Calculated properties

Q: What does BEEF-vdW give for Mn$_{2}$Co$_{4}$SiGe (space group P4/mmm) (remark: doubtful: it includes the strain energy of another functional's geometry)?
A: The E$_{mix}$ (ref. MnCo$_{2}$Si and MnCo$_{2}$Ge, both Fm$\bar{3}$m) is 1.733 meV atom⁻¹.